substrate-free ZrO2 film 5 cation layers thick, cut parallel to the (001) plane of the tetragonal P42/nmc crystal, orientation given in the axes of a 3.6 × 3.6 × 5.2 Å cell, both faces clean / r²SCAN on r²SCAN+rVV10 geometries (remark: not checked against measurements) / E_surf (mean of both faces): 1.38 J/m² / E − E(bulk monoclinic P21/c): 524.1 meV per cation / E(parent bulk) − E(monoclinic P21/c bulk): 79.8 meV per cation / absolute vacuum-level difference between the two surfaces: 0.01 eV
Ru(0001) (clean surface), inhibitor layer of butylsilane (bound by SiH3(nBu) → SiC4H10* + H2), in-plane cell area 1.57 nm² / rev-vdW-DF2//r²SCAN+rVV10 (remark: r2SCAN+rVV10 missed its lab check on layers' densities and losses; some protons have moved) / saturation coverage, until sites run out or further molecules gain over 2.0 eV less than the first: 6.3 molecules per nm²
reduced-density amorphous InGaZnO4 (ρ = 4.75 g cm⁻³), Zn atom (neighbours O at 1.89, 1.91, 2.04 and 2.12 Å; nearest metal Ga at 3.05 Å; 2.32 Å from the defect) at interstitial H (charge +1; as a hydroxyl; nearest metals Zn at 2.3 Å, Zn at 2.4 Å, In at 2.6 Å, Zn at 2.7 Å and Ga at 2.9 Å) / r2SCAN meta-GGA (remark: such values missed their lab check; a learned potential made the glass) / C_Q(⁶⁷Zn): 29.0 MHz / η_Q: 0.47
Si(100)-(2×1) slab fully Cl-capped at the dimers, one Cl per dimer atom, etch step (*Ge)2SiCl2 → the surface without it + SiCl2(g) (SiCl2 leaving; once the site has reacted with 1 Cl2; Ge in place of three of the site's Si neighbours), 1.18 nm² slab cell / rev-vdW-DF2//r²SCAN+rVV10 (remark: not checked against measurements; includes the strain of a crowded layer) / ΔE to the adsorbed final state, prior to desorption: 0.60 eV
W(110) with adsorbed BF3 / rev-vdW-DF2 / ΔZPE of adsorption: -0.02 eV / net charge of the adsorbed species by Bader analysis: -0.83 e / ΔΦ upon adsorption (1 adsorbate per 1.14 nm²): 0.14 eV / highest harmonic vibrational frequency of the adsorbate: 1024 1/cm
a-Al2O3 (7.2 OH/nm²), reaction MoCl5 → MoCl4* + Cl* at a full inhibitor layer of 1,3-diisopropylimidazol-2-ylidene (bound by IiPr → IiPr*; 0.9 per nm²), in-plane cell area 1.11 nm² / r²SCAN+rVV10 (remark: not checked against measurements; from a constrained structure, not a true saddle; one patch of a glass that a learned potential made; the slab has a lower form) / E_TS relative to the separated reactants: -1.08 eV / activation energy from the adsorbed state: 1.00 eV / transition-state destabilization by the inhibitor (positive if raised), inhibited minus uninhibited surface at their respective best sites: 0.68 eV
amorphous SiO2 with 4.1 OH per nm², reaction O-H* + Ru(EtCp)2 → O-Ru(EtCp)* + EtCpH (Ru(EtCp)2 = bis(ethylcyclopentadienyl)ruthenium) at a full inhibitor layer of butyl(dimethylamino)dimethylsilane (bound by SiMe2(nBu)(NMe2) + H* → SiC6H15* + C2H7N; 2.1 per nm²), 1.45 nm² cell / HSE06-D3(BJ)//r²SCAN+rVV10 (remark: not checked against measurements; one patch of a glass that a learned potential made; the separated products may be too high; the slab has a lower form) / overall reaction energy, separated reactants to separated products: 2.36 eV
AlN(0001) with NH2 (θ = 3/4) and NH3 (θ = 1/4) coadsorbed on separate top-layer Al atoms, O atom (in CHO2, which has no bond to the surface; bonded to C; accepting 2 H bonds from N; one of 2 alike) of reacted HCOOH (split into CHO2 (with no bond to the surface) and H (on N)), 1.00 nm⁻² coverage / r²SCAN ΔSCF on r²SCAN+rVV10 geometries (remark: its lab check passed, but had no case like this; the slab has an unscreened polarization field; the slab's own field lowers the top's lines by roughly 0.55 eV against the substrate's; other products may be lower) / O 1s core ionization energy (relative to the vacuum level of the surface with no adsorbate, calibrated using one experimental peak): 534.77 eV
hydroxylated monoclinic HfO2(-111), with 2.3 terminal OH and 2.3 bridging OH per nm², reaction (O)2Hf(NMe2)2* + H2O → (O)2Hf(NMe2)(OH)* + HNMe2 (co-reactant's ligand exchange; following O-H* + Hf(NMe2)4 → O-Hf(NMe2)3* + HNMe2 and then O-H* + O-Hf(NMe2)3* → (O)2Hf(NMe2)2* + HNMe2; the grafted Hf is bonded to four O of the surface), 1.31 nm² cell / rev-vdW-DF2//r²SCAN+rVV10 (remark: r2SCAN+rVV10 missed its lab check on barriers; the barrier may be largely the molecule's release from another site) / activation barrier relative to the adsorbed state: 0.73 eV / E_TS relative to separated reactants: -0.58 eV / activation energy of the reverse reaction starting from the adsorbed products: 0.98 eV / overall reaction barrier, maximum energy rise from any state to a subsequent state, including product desorption: 1.10 eV
the reaction SiBrCl* → SiCl* + Br* on Si-terminated NbSi2(10-12) / optB88-vdW//rev-vdW-DF2 (remark: not checked against measurements) / ΔE_r (each adsorbed species calculated separately): -0.90 eV
reaction CHCHCHCHCO* + O* → CCHCHCHCO* + OH* on the Rh(111) surface / rev-vdW-DF2 (remark: not checked against measurements) / ΔE_r (each adsorbed species calculated separately): 0.30 eV
reaction Ti(C6H6)2(g) + 3 Al(CH3)3(g) → Al3Ti(s) + 7/2 C6H6(g) + 9 H2(g) / ωB97M-V with measured sublimation enthalpies and rev-vdW-DF2's formation energy of the solid (remark: this method missed its lab check) / enthalpy of reaction at 298 K: 1.34 eV
CO elimination from gaseous CoBr(CO)3⁺ yielding CoBr(CO)2⁺ / ωB97M-V//ωB97X-D3(BJ) (remark: not checked against measurements; far from the other functionals; a ground state's spin is unsure) / dissociation energy at 0 K: 0.87 eV
the aqueous equilibrium [B(OH)3] + C6H6O2 ⇌ [B(C6H5O2)(OH)2] + H2O, ligand, in any protonation state: catecholate / PBE0-D3(BJ)/SMD//B3LYP-D4 with no outer waters (remark: not checked against measurements, and ωB97M-V/SMD's mean absolute error on binding constants is 8.1 log units) / common logarithm of the reaction equilibrium constant at 25 °C: -4.8
Ga2O3 in the amorphous phase, Ga atom (bonded to 4 O; 3.77 Å from the defect) at an O vacancy (charge 0; the missing O was bonded to 4 Ga; nearest metals Ga at 1.4 Å, Ga at 2.0 Å, Ga at 2.1 Å, Ga at 2.2 Å and Ga at 3.4 Å) / r2SCAN meta-GGA (remark: not checked against measurements; a learned potential made the glass; with the core hole its sign may differ) / initial-state ΔBE(Ga 1s) vs. the Ga mean in the defect-free film: 0.36 eV / ΔE_B(Ga 1s, initial state) with respect to the same site in the defect-free cell: 0.17 eV
gas-phase dissociative electron attachment e⁻ + GeCl2(NMe2)2 → GeCl(NMe2)2 + Cl⁻ / B2GP-PLYP-D3(BJ)//ωB97X-D3(BJ) (remark: not checked against measurements) / thermochemical onset at 0 K: 0.54 eV
gas-phase electron-impact dissociative ionization HNO + e⁻ → O⁺ + NH + 2e⁻ / ωB97M-V//ωB97X-D3(BJ) (remark: not checked against measurements; unsure, as CCSD(T) disagrees) / thermochemical onset at 0 K: 18.88 eV
FE o-phase ZrO2 (Pca2_1) containing clusters of adjacent substitutional La atoms (12.5% of cations) and compensating O vacancies (3.12% of O sites), unstrained Zr28La4O62 supercell / r²SCAN+rVV10 (remark: not checked against measurements; the polar phase is strongly distorted; uncertain, as one strain is very soft) / Hill-averaged bulk modulus: 184 GPa / modulus of rigidity (Hill average): 66 GPa
Ir (space group Fm-3m), free-standing 0.97 nm diameter [110] nanowire, 14 atoms per repeat / PBEsol on rescaled r²SCAN geometries (remark: not checked against measurements) / energy per atom relative to the bulk crystal at 0 K: 1.182 eV/atom / excess energy per unit nominal surface area at 0 K: 3.23 J/m²
aqueous cleavage of the Zn-O bond of Zn(OH)(H2O)2-OZn(OH)(H2O)2 (a cluster model of an oxide of In, Ga, Zn or Sn, such as IGZO or ITO) by acetic acid, 3 additional explicit water molecules, 1 M etchant, pathway in which the metal first binds the incoming group / PBE0-D3(BJ)/SMD//B3LYP-D4 (remark: this method missed its lab check; the metal has fewer neighbors than in many solids, so may react far more easily than its film; the metal may hold too few waters; ωB97M-V's barriers on metals are below measured ones; forms with a further bridge, which can be much lower, were left out) / maximum Gibbs energy rise from the reactants or any minimum to a later transition state at 25 °C: 23.8 kJ/mol / lg(k/s⁻¹) per bond from Eyring theory at 25 °C and c(etchant) = 1 mol/L: 8.6
bare Cu(111) slab, Cl atom (bonded to Al, and to Cu of the surface; one of 2 alike) of intact adsorbed AlCl3, 1.14 nm⁻² coverage / PBEsol ΔSCF on r²SCAN+rVV10 geometries (remark: not checked against measurements) / Cl 2p3/2 binding energy plus the adsorbate-free surface's work function minus the 2p3/2 binding energy of Cl bonded to Al in gaseous AlCl3: -2.98 eV
the reaction CCC* → C2* + C* on Ni/Si-terminated NiSi(111) / optB88-vdW//rev-vdW-DF2 (remark: not checked against measurements; the surface itself rearranges) / ΔE_r (each adsorbed species calculated separately): 0.21 eV
ferroelectric o-phase (Pca21) ZrO2 (001) layer between two grounded V (110) contacts, 8-cation-layer film, bcc-V strained to the film lattice, abrupt monodomain model, polarization referenced to the cubic fluorite phase / LDA on r²SCAN+rVV10 geometries (remark: not checked against measurements; a band edge is near the Fermi level in r2SCAN+rVV10, so carriers may spill into the film) / out-of-plane electric field E_film (negative if opposed to the polarization P): -2.6 MV/cm
antipolar o-Hf0.5Zr0.5O2 (Pbca) with 6.25% Ga cation substitution compensated by 1.56% vacancies on the O sublattice, ε_xx = ε_yy = -3% referred to the polar phase's (111) plane, this phase's own lowest-energy orientation, one SQS realization, Hf15Zr15Ga2O63 / DFT-LDA (remark: not checked against measurements) / pseudocubic short-axis length: 4.904 Å / length of the middle pseudocubic axis: 4.971 Å / longest pseudocubic lattice constant: 5.125 Å